Computed values

| crystal | case | functional | remark | net Bader charge per area of the lower Ta [e/nm²] | net Bader charge per area of the upper Al3Sc [e/nm²] |
|---|---|---|---|---|---|
| bcc Ta(110) / L12 Al3Sc(111) junction | stacking from bottom to top, 23:6 coincidence cell, strain ≤ 1.9%, close-packed rows rotated by 9° from one crystal to the next | r2SCAN | an idealized interface | -1.0 | 1.0 |